According to r²SCAN ΔSCF on r²SCAN+rVV10 geometries, a C atom (bonded to O and 2 C; one of 2 alike) of intact adsorbed acetylacetone (enol) on fluorinated m-HfO$_2$(001) with 7.6 bridging F/nm² (adsorption density 0.95 nm⁻²) (remark: not checked against measurements; one of several forms of this termination; the surface is metastable, as it has a lower form) has an initial-state part of the C 1s shift (relative to C bonded to O and 2 C in gaseous Hacac, C-O 1.25 Å, C-C 1.43 to 1.50 Å) of 1.81 eV.